compound  space group  system  method  remark  result
lutetium iron cobalt carbide (Lu2FeCoC2)  Pmmm, no. 47  (100) plane strained biaxially by +2.4%, remaining dimensions unchanged  DFT-PBEsol  -  spin polarization P close to the Fermi level -30.67 %; maximum site-projected spin moment 1.270 Bohr magnetons; direction-averaged in-plane stress σ_ip (positive for tension) 8.285 GPa
tantalum chromium nitride (TaCrN2)  Pmm2, no. 25  -  DFT-PBE  doubtful  spin polarization P close to the Fermi level -13.90 %; maximum site-projected spin moment 0.264 Bohr magnetons
cubic SrVO3  Pm-3m  -  DFT (LDA)  doubtful  spin polarization P close to the Fermi level 8.14 %; maximum site-projected spin moment 0.214 Bohr magnetons
MnPd2Ni intermetallic  Pmm2, no. 25  sheared by +5.4% between the [100] and [010] axes  DFT-PBEsol  doubtful  spin polarization P close to the Fermi level -7.21 %